Simulation summary

* scheelite-type KTcO₄, tungsten incorporated on the technetium sublattice: r2SCAN with HSE06 band edges (remark: further charges may be stable) FWHM at 300 K of the luminescence from electron capture by a centre of charge 0 0.56 eV
* BiInTe₂ in R-3m, #166, (10-11) surface plane, terminated by Te over Bi: r2SCAN+rVV10 WF 4.46 eV
* TaI2Cl2 in Immm, Cl vacancy, in equilibrium with the phases into which the crystal would decompose: r2SCAN+rVV10 with HSE06 band edges defect formation energy ΔHD,q (q = +1, EF = EV) -0.08 eV, defect formation energy ΔHD,q (q = 0, EF = EV) 1.29 eV
* MgAl2S4 in R-3m, interstitial H: DD-RSH-CAM charge-state transition level (−1/+1) referenced to the VBM 1.98 eV, charge-state transition level (−1/+1) under the CBM 1.77 eV